Calculated properties

tetragonal GaGeMn₆ (space group P4/mmm, no. 123) ((100) plane strained biaxially by -1%) was studied in HSEsol, where its average DOS within approximately ±0.2 eV of the Fermi level equals 0.352 states/eV per atom, its spin polarisation near the Fermi level equals 20.83 % and its highest spin moment of any atom equals 4.411 Bohr magnetons.